Compound & Case & Functional & Remark & Result \\
\hline
reaction AlH2(Cp)* → AlH(Cp)* + H* on Al-terminated Ni2Al3(10-11) & - & rev-vdW-DF2 & - & length of the breaking Al-H bond in the transition state 2.61 angstrom; magnitude of the imaginary vibrational wavenumber at the saddle point, slab kept rigid 67 cm⁻¹; net Bader charge of the adsorbate at the transition state -1.27 e; ΔE$_{ZPE}$‡ for the forward reaction 0.01 eV \\
clean InAs(110) slab & C atom (in CH3; bonded to 3 H, and to In of the surface) of the adsorbed product of the step AlMe3 → AlMe2* + Me*, surface concentration Γ = 0.64 nm⁻² & r2SCAN+rVV10 & the product may have lower forms & length of the C–H bond 1.09 angstrom; C–In bond length to the surface 2.17 angstrom; height z (z = 0 at the top heavy atom of the adsorbate-free surface) 1.7 angstrom \\
Y substituting for Hf at the (110) twin boundary in monoclinic HfO2 & substituting for Hf 2.0 Å from the boundary plane, charge -1, one solute atom per 1.15 nm² & r²SCAN & not checked against measurements; no finite-size charge correction & E$_{seg}$ relative to a substitutional site in bulk HfO$_{2}$ (negative if bound) -0.50 eV \\
α-cristobalite SiO2(101) with 4.9 single silanols per nm² & reaction O-SiH(OH)2* + H2O → O-Si(OH)3* + H2 (co-reactant's ligand exchange; following O-H* + SiH(NMe2)3 → O-SiH(NMe2)2* + HNMe2 and then O-SiH(NMe2)2* + H2O → O-SiH(NMe2)(OH)* + HNMe2 and then O-SiH(NMe2)(OH)* + H2O → O-SiH(OH)2* + HNMe2; the grafted Si is bonded to one O of the surface), 1.63 nm² cell & transition-state theory on RPBE//r2SCAN+rVV10 & r2SCAN+rVV10 missed its lab check on barriers; a higher saddle may lie on the way & log10 k for the surface reaction of the adsorbed reactant (k in s⁻¹, 300 °C) -1.7; log10 k for the surface reaction of the adsorbed reactant (k in s⁻¹, 400 °C) 0.4 \\
the reaction HCl* → Cl* + H* on Al-terminated RuAl(100) precovered with 5.6 Cl per nm² & 1.07 nm² cell & RPBE//rev-vdW-DF2 & the search may have missed a lower arrangement of the layer & reverse reaction barrier with respect to separately adsorbed products 1.35 eV \\
reaction Hacac* → acac* + H* on Al/Cu-terminated η2-CuAl(001) (axes b < c < a) & Hacac: acetylacetone (enol), acac: acetylacetonate & harmonic transition-state theory on RPBE//rev-vdW-DF2 & the surface itself rearranges & log10(k$_{1}$/s⁻¹), forward step, T = 200 °C 4.7; log10(k$_{1}$/s⁻¹), forward step, T = 300 °C 6.2; log10(k$_{1}$/s⁻¹), forward step, T = 400 °C 7.2; lg(k$_{rev}$/s⁻¹) at 300 °C, site-normalised, unit coverages -1.3; log10 of the reactive sticking coefficient at 300 °C -4.6 \\
La$_{2}$O$_{3}$(0001) (hexagonal phase, clean surface) & C atom (bonded to 3 H and Si; one of 3 alike) of intact adsorbed SiMe3Cl, surface concentration Γ = 0.83 nm⁻² & PBEsol ΔSCF on r2SCAN+rVV10 geometries & its lab check passed, but had no case like this; at best metastable, as a reacted form is lower; a little less sure, as it converged slowly & C 1s binding energy (referenced to the vacuum level of the adsorbate-free surface, calibrated to one measured line) 289.31 eV \\
clean Si$_{0.25}$Ge$_{0.75}$(001)-2×1 & band of the antisymmetric As-H stretch of AsH2 bonded to Si (one mode per cell) at the reacting site after the step AsH3(g) → AsH2* + H* (at the two atoms of one dimer (bare Si and bare Si)), 2.5 nm² supercell & PBEsol & the product may have lower forms & avg. bond length (stretching bonds) 1.537 angstrom \\
rock-salt magnesium oxide & gallium–vacancy defect pair (GaMg–VMg), charge +1, spin 1, about C2v symmetry, nucleus: Mg with 6 O at 2.04 to 2.15 Å, 2.15 Å from the atom with the most spin, mean of 4 alike & HSE06 & - & ²⁵Mg nuclear quadrupole coupling constant 3.53 MHz; η$_{Q}$ 0.48; N↑ − N↓ in the atom's Voronoi cell -0.005 electrons; site-projected net spin of s character (PAW sphere) -0.001 electrons; atomic p spin population ρ$_{p}$ (PAW sphere) -0.001 electrons; d contribution to the site's PAW-sphere spin magnetisation -0.001 electrons \\
amorphous In-Zn oxide (In:Zn = 1:3) & In atom (bonded to 4 O; 2.80 Å from the defect) at interstitial H (charge -1; as a hydroxyl; nearest metals Zn at 2.3 Å, Zn at 2.4 Å, Zn at 2.4 Å, In at 2.7 Å and Zn at 2.8 Å) & r²SCAN & not checked against measurements; a learned potential made the glass; it may ionize in a larger cell; metals trap two of the electrons, and in HSE06 such forms are almost never as stable as charge +1; includes a lasting rearrangement of the glass; without the cell's charged background, about 0.2 eV higher per unit of positive charge; with the core hole its sign may differ & initial-state ΔBE(In 1s) vs. the In mean in the defect-free film 0.08 eV; In 1s BE shift (initial state only, same atom, defective minus pristine) 0.05 eV \\
the aqueous cleavage of the Si-H bond of Si(SiH3)3-H (a cluster model of silicon) by water & 4 further explicit waters, in pure water, associative path & ωB97M-V/SMD//B3LYP-D4 & this method missed its lab check & ΔE$_{el}$(separated reactants → reactant complex) -22.8 kJ/mol; E$_{el}$(TS1) − E$_{el}$(separated reactants) for Si–O bond formation with 2 H transfers 72.1 kJ/mol; ΔE$_{el}$(separated reactants → intermediate adduct) 65.1 kJ/mol; electronic energy of the second transition state relative to the separated reactants (Si-H breaks and 2 H transfers) 84.5 kJ/mol; E$_{el}$(product complex) − E$_{el}$(separated reactants) -42.2 kJ/mol \\
Ge(001)-(2×1) surface terminated with hydrogen except at the reaction site & band of the rock of BH2 bonded to two Ge (mixed with the twist of BH2 bonded to two Ge; one mode per cell) at the reacting site after the step B2H6(g) → BH3* + BH3(g) (at the two atoms of one dimer (bare Ge and bare Ge)), 2.6 nm² supercell & rev-vdW-DF2 & not checked against measurements; the product may have lower forms & IR intensity per cell from the dynamic dipole normal to the surface 0.0 km/mol \\